First-principles data

Formula, Symmetry, Case, Method, Remark, Result
CuGaO2, #123, -, MACE-MPA-0 (machine-learned potential), -, elastic stiffness constant C11 151.1 GPa; elastic stiffness constant C12 77.52 GPa; elastic stiffness constant C13 151.1 GPa; elastic stiffness constant C33 292.0 GPa; elastic stiffness constant C44 56.39 GPa
LaNi2Ge2, I4/mmm, -, DFT (PBE), -, V/N 18 Å^3/atom
SrCaZrTiO6, #113, -, DFT (LDA), -, E_form -3.6 eV per atom
AlB5N6, #189, -, GFN1-xTB (tight binding), doubtful, reciprocal of the direction-averaged inverse hole effective mass 1.474 mₑ
CdSnN2, #156, -, SevenNet-l3i5 (machine-learned potential), -, VRH shear modulus G 35.07 GPa; Young's modulus E in the Hill approximation 95.10 GPa; elastic stiffness constant C11 154.1 GPa; elastic stiffness constant C12 88.83 GPa; elastic stiffness constant C13 76.74 GPa; elastic stiffness constant C33 200.6 GPa
NiFe, #221, -, DFT (PBEsol), without LO-TO splitting, highest optical phonon frequency at Γ 214 cm⁻¹
MgZnO2, #227, -, DFT (LDA), -, E_form -2.4 eV per atom
MnFePtNi, #25, +1% isotropic strain within the (010) plane, DFT (PBE), doubtful, maximum first-shell bond length around nickel 2.783 angstrom; out-of-plane strain normal to (010) -1.219 %
Mg3SeTe2, Imm2, -, DFT (PBEsol), -, lowest zone-centre optic mode frequency (negative when imaginary) 49.14 cm⁻¹; average ε_∞ 5.388
In5GaTe2Se4, -, "isolated sheet, both in-plane lattice constants changed by +3%", DFT (PBEsol), -, mean nearest-neighbour (NN) spacing 2.666 angstrom; separation of the outermost nuclei along the surface normal 5.403 angstrom; minimum first-shell distance around Ga 2.516 angstrom; maximum first-shell bond length around gallium 2.613 angstrom
FeCo2, #12, -1.5% isotropic strain within the (001) plane, DFT (PBEsol), -, V/N 11 Å^3/atom
Pb2Si6CGe7, P3m1, at 1 GPa, DFT (r2SCAN), -, density of states N(E) averaged over approximately E_F ± 0.4 eV 0.161 states/eV per atom